Computed values

hybrid DFT (HSE06) predicts that lithium hexafluorostannate (P-31m) has a calculated VBM–CBM gap of 7.82 eV.
DFT (PBEsol) gives RbScMgBr$_6$ (P312) (remark: without LO-TO splitting) a highest Γ-point phonon frequency of 292 cm^-1.